PBEsol predicts that a neutral Al-site vacancy in ordered ScGa$_{0.5}$Al$_{0.5}$O$_3$ [R3] (40-atom cell, from the pure elements) has a formation enthalpy of 12.1 eV.
r2SCAN+rVV10 predicts that a neutral Mo-site vacancy in hexagonal MoTe$_2$ (24-atom cell, Te-rich) (remark: doubtful) has a formation enthalpy of 2.5 eV.
r²SCAN predicts that a neutral Ga vacancy in GaAs [Cmc21] (under +1% of biaxial strain in the (10-10) plane, 32-atom cell, As-rich) (remark: doubtful: it includes the strain energy of another functional's geometry) has a formation enthalpy of 2.9 eV.
AM05 gives a neutral Ge antisite on the Sn site in ordered Si$_{0.5}$Ge$_{0.25}$Sn$_{0.25}$ [P$\bar{4}$m2] (32-atom cell, from the pure elements) (remark: doubtful: it includes the strain energy of another functional's geometry) a formation enthalpy of -0.1 eV.
PET-OMat-S (machine-learned potential) predicts that a neutral Pt antisite on the Si site in Pt$_2$Si [I4/mmm] (24-atom cell, Pt-rich) has a formation enthalpy of 1.0 eV.
PET-OMat-S (machine-learned potential) predicts that a neutral B-site vacancy (site 1 of 2) in BN [P$\bar{6}$m2] (48-atom cell, N-rich) (remark: doubtful: it includes the strain energy of another functional's geometry) has a formation enthalpy of 7.0 eV.
PET-OMat-S (machine-learned potential) gives a neutral H interstitial in epsilon-Ti$_2$N (24-atom cell, Ti-rich) a formation enthalpy of -0.2 eV.
PET-OMat-S (machine-learned potential) gives a neutral Se-site vacancy (site 1 of 2) in ordered PbSe$_{0.8}$Te$_{0.2}$ [C2/m] (30-atom cell, from the pure elements) a formation enthalpy of 2.1 eV.